HSE06 (relaxed in HSE06) gives F on O's site in amorphous In-Ga-Zn oxide (In:Ga:Zn = 2:1:3) (Fermi level at the conduction band minimum, against ½F2 and ½O2) (remark: a learned potential made the glass; not checked against measurements; some of its traps are shallow in r2SCAN, and may ionise in a larger cell) a std. dev. of formation energy over sites, q = -1 of 0.42 eV.

ωB97X-D3(BJ) gives the gas-phase reaction of Ir(acac)(CO)2 with SiH2I2 to give IrI(CO)2 and SiH2IOC(CH3)(CHC(CH3)(O)) by ligand exchange (acac: acetylacetonate) an entropy of reaction at 298 K and 1 bar of 31.6 J/(mol K) and a zero-point energy difference (products minus reactants) of -0.1 kJ mol⁻¹.